Simulation summary

transition-state theory on r2SCAN+rVV10 predicts that the reaction O-SiHCl2* + O3 → O-SiCl2(OOOH)* (oxidant's insertion; following O-H* + SiHCl3 → O-SiHCl2* + HCl; the grafted Si is bonded to one O of the surface) on α-cristobalite SiO2(101) surface with a single-silanol density of 4.9 nm⁻² (1.63 nm² cell) (remark: not checked against measurements; one determinant describes ozone poorly) has a log10 of the rate constant of crossing the barrier in s⁻¹ (from the adsorbed state, 300 °C) of 8.9 and a log10 of the rate constant of crossing the barrier in s⁻¹ (from the adsorbed state, 400 °C) of 9.4. transition-state theory on HSE06-D3(BJ)//r2SCAN+rVV10 gives the reaction AsCl3(g) → AsCl2* + Cl* (dissociative adsorption; the two halves go to the two atoms of one dimer) at whichever two nearby dimer atoms give the lowest path (bare Ge and bare Ge) on 2×1 reconstruction of the clean Ge(001) surface (2.56 nm² cell) (remark: r2SCAN+rVV10 missed its lab check on barriers) a log10 of the rate constant of crossing the barrier in s⁻¹ (from the adsorbed state, 300 °C) of 11.8, a log10 of the rate constant of crossing the barrier in s⁻¹ (from the adsorbed state, 400 °C) of 11.9 and a log10 of the rate constant of crossing the barrier in s⁻¹ (from the adsorbed state, 500 °C) of 11.9. transition-state theory on rev-vdW-DF2//r2SCAN+rVV10 gives the reaction O-H* + WF6 → O-WF5* + HF (first ligand exchange) on Si0.5Ge0.5(100), with OH on each dimer's Si and H on its Ge, on alternate sides of the row (1.22 nm² cell) (remark: r2SCAN+rVV10 missed its lab check on barriers; one random arrangement of the alloy) a log10 of the rate constant of crossing the barrier in s⁻¹ (from the adsorbed state, 300 °C) of 9.6 and a log10 of the rate constant of crossing the barrier in s⁻¹ (from the adsorbed state, 400 °C) of 10.1. transition-state theory on HSE06-D3(BJ)//r2SCAN+rVV10 predicts that the etch step (*N)SiF3 + HF(g) + H2O(g) → *NH + H2O(g) + SiF4(g) (HF breaking the last Si-N back bond, with H2O as the proton's relay; once the site has reacted with 2 HF; the site also has a dative bond to *NH2) on amorphous Si3N4 with 4.3 NH2 and 4.3 NH per nm² (at the Si that starts bonded to F at 1.61, F at 1.61, F at 1.63, N at 1.72 and N at 2.15 Å, whose 1.72 Å bond breaks, 1.16 nm² cell) (remark: r2SCAN+rVV10 missed its lab check on barriers; a higher saddle may lie on the way; its edge-sharing tetrahedra may be unusually reactive; one patch of a glass that a learned potential made; one site of one small amorphous model; the surface is metastable, as it has a lower form) has a log10 of the rate constant of crossing the barrier in s⁻¹ (from the adsorbed state, 25 °C) of -16.3, a log10 of the rate constant of crossing the barrier in s⁻¹ (from the adsorbed state, 250 °C) of -4.6 and a log10 of the rate constant of crossing the barrier in s⁻¹ (from the adsorbed state, 600 °C) of 1.6. transition-state theory on HSE06-D3(BJ)//r2SCAN+rVV10 predicts that the etch step (*Si)2(*SiCl)SiCl + Cl(g) → (*Si)(*SiCl)SiCl2 + *Si• (Cl• breaking the Si-Si back bond; biaxially strained by +2%) on dimer-reconstructed Si(100)-(2×1) surface with each dimer atom capped by one Cl (1.23 nm² cell) (remark: this method missed its lab check on barriers; a barrierless path may exist; semilocal DFT tends to lower or remove radicals' barriers; the saddle may be that of another motion) has a log10 of the rate constant of crossing the barrier in s⁻¹ (from the adsorbed state, 25 °C) of 11.1 and a log10 of the rate constant of crossing the barrier in s⁻¹ (from the adsorbed state, 250 °C) of 11.5.